Pd2Au2Zn3 (space group C2/m) / r²SCAN / Im ε_inter at ħω = 3 eV: 8.3 / Im ε_inter at ħω = 5 eV: 5.4
Cu3Mg2SbO6 (space group R-3c) / r²SCAN / electron effective mass: 0.68 m₀
CsZnSbSe3 (space group P21/m) / r2SCAN+rVV10 / antimony 5p occupation number per atom: 2.4 / selenium 4p occupation number per atom: 4.9 / DOS-weighted average of E − E_VBM over occupied Se 4p states: -2.17 eV
RbY2AgTe4 (space group Cmcm) / r2SCAN+rVV10 / principal EFG component Vzz at the Rb site: 1.10 ×10²¹ V/m² / EFG asymmetry (Rb): 0.82 / Rb quadrupolar coupling constant CQ (absolute value): 3.56 MHz / highest nuclear quadrupole resonance frequency of rubidium: 1.97 MHz / principal EFG component Vzz at the Ag site: 3.48 ×10²¹ V/m² / EFG asymmetry (Ag): 0.96
PaUO4 (space group I41/amd) / r2SCAN+U / Nv at 300 K: 9e+20 per cm³ / separation of the two highest valence bands in the VBM spin channel: 0.00 eV
Sr5Se4S (space group I4/mmm) / r2SCAN+rVV10 / elastic stiffness C11: 87.9 GPa / elastic stiffness C12: 40.5 GPa / elastic stiffness C13: 15.4 GPa / elastic stiffness C33: 114 GPa / elastic stiffness C44: 23.7 GPa / elastic stiffness C66: 48.9 GPa
La2O2Te (space group P63/mmc) / r²SCAN / lanthanum 5d occupation number per atom: 1.4 / DOS-weighted average of E − E_VBM over occupied La 5d states: -3.53 eV / lanthanum 4f occupation number per atom: 0.2 / DOS-weighted average of E − E_VBM over occupied La 4f states: -2.71 eV / oxygen 2p occupation number per atom: 4.7 / DOS-weighted average of E − E_VBM over occupied O 2p states: -3.66 eV
Sc3RhAl2 (space group P4/mmm) / r²SCAN / Sc 3d projected DOS at the Fermi level (states/eV per Sc atom): 0.44 / Rh 4d projected DOS at the Fermi level (states/eV per Rh atom): 0.57 / Al 3p projected DOS at the Fermi level (states/eV per Al atom): 0.15